the aluminum gallium oxide AlGaO₃ (space group R3c, #161) was studied in PBEsol, where its E_form equals -2.55 eV/atom.
Within PBE, the hafnium aluminum carbide Hf₃AlC (space group Cmcm, #63) (remark: doubtful: it includes the strain energy of another functional's geometry) is found to have an E_form of -0.63 eV/atom.
intermetallic RuRhAl₂ (space group P4/mmm, #123) was studied in r2SCAN, where its E_form equals -0.98 eV/atom.
CdSnSi₂O₇ (space group C2, #5) was studied in PBEsol, where its E_form equals -2.26 eV/atom.
RuNi2Al3 (space group Cmmm) was studied in r2SCAN, where its E_form equals -0.74 eV/atom.
Within PBE, the zirconium titanium tungsten silicide Zr₂TiWSi₈ (space group C222, #21) is found to have an E_form of -0.46 eV/atom.
Ga10Sb7PAs2 (space group Pm) was studied in revPBE (remark: doubtful: it includes the strain energy of another functional's geometry), where its E_form equals -0.19 eV/atom.
Within AM05, CdHg2Te3 (space group Imm2) (remark: doubtful: it includes the strain energy of another functional's geometry) is found to have an E_form of -0.25 eV/atom.
Within SevenNet-l3i5 (machine-learned potential), Ag₂AlGaAs₂I₂ (space group C2, #5) is found to have an E_form of -0.22 eV/atom.
the yttrium gallium oxide YGaO₃ (space group R32, #155) was studied in PBE (remark: doubtful: it includes the strain energy of another functional's geometry), where its E_form equals -2.55 eV/atom.
Within MACE-MPA-0 (machine-learned potential), BST50 (BaSrTi₂O₆) (space group R3m, #160) is found to have an E_form of -3.26 eV/atom.
Within PBEsol, the titanium vanadium oxide TiVO₄ (space group P2₁/m, #11) is found to have an E_form of -2.74 eV/atom.
Ni₂GeSi (space group Pmm2, #25) was studied in MACE-MPA-0 (machine-learned potential), where its E_form equals -0.30 eV/atom.
the sodium lithium niobium oxide NaLiNb₄O₁₀ (space group C2/m, #12) was studied in SevenNet-l3i5 (machine-learned potential), where its E_form equals -2.37 eV/atom.
Pb₄HfSnSb₂O₁₃ (space group Cm, #8) was studied in SevenNet-l3i5 (machine-learned potential), where its E_form equals -1.72 eV/atom.
Within vdW-DF-cx, vanadyl molybdate (VMoO₅) (space group P4/n, #85) (remark: doubtful: it includes the strain energy of another functional's geometry) is found to have an E_form of -2.27 eV/atom.
PtNiGeSi (space group Pmn2₁, #31) was studied in PBEsol, where its E_form equals -0.54 eV/atom.
Within PET-OMAD-S (machine-learned potential), a 2D form of tungsten molybdenum telluride WMoTe₄ (space group Pmma, #51) (1-layer) (remark: doubtful: it includes the strain energy of another functional's geometry) is found to have an E_form of -0.12 eV/atom.
Within PET-OMAD-S (machine-learned potential), a 2D form of InGaSSe (space group P-3m1, #164) (1-layer) (remark: doubtful: it includes the strain energy of another functional's geometry) is found to have an E_form of -0.50 eV/atom.
Ge₂P₂Te (space group P-3m1, #164) was studied in LDA, where its E_form equals 0.10 eV/atom.
the titanium tin selenide TiSn₂Se₆ (space group R-3, #148) was studied in r2SCAN (remark: doubtful: it includes the strain energy of another functional's geometry), where its E_form equals -0.63 eV/atom.
In the lab, ZnSe (F-43m) shows a formation enthalpy of -163 kJ/mol (298 K). Within PET-OMat-S (machine-learned potential), zinc blende ZnSe is found to have an E_form of -0.71 eV/atom.
Within PET-OMat-S (machine-learned potential), the ruthenium nickel silicide RuNiSi (space group P-62m, #189) is found to have an E_form of -0.36 eV/atom.
BeZn3O4 (space group Cm) was studied in PBE, where its E_form equals -1.68 eV/atom.
TaNbN (space group Cm) was studied in PBE (remark: doubtful: it includes the strain energy of another functional's geometry), where its E_form equals -1.05 eV/atom.
Within LDA, PtGeSb₂Te₅ (space group P3m1, #156) is found to have an E_form of -0.12 eV/atom.
BaSnS2 (space group P21/c) was studied in LDA, where its E_form equals -1.42 eV/atom.
When GeO2 (P42/mnm) is measured, the formation enthalpy is -580 kJ/mol (tetragonal, 298 K). Within LAK, rutile germania (space group P4₂/mnm, #136) (remark: doubtful: it includes the strain energy of another functional's geometry) is found to have an E_form of -1.87 eV/atom.
When MoB2 (phase not stated) is measured, the formation enthalpy is -23 kcal/mol (298 K). Within PBE, rhombohedral molybdenum diboride is found to have an E_form of -0.45 eV/atom.
the magnesium cadmium zinc sulfide MgCdZn₂S₄ (space group Cm, #8) was studied in PBEsol, where its E_form equals -0.90 eV/atom.
LaPt5 (space group P6/mmm) was studied in PBEsol, where its E_form equals -0.74 eV/atom.
TlBiSeTe (space group R3m, #160) was studied in PBE+D3(BJ) (remark: doubtful: it includes the strain energy of another functional's geometry), where its E_form equals -0.35 eV/atom.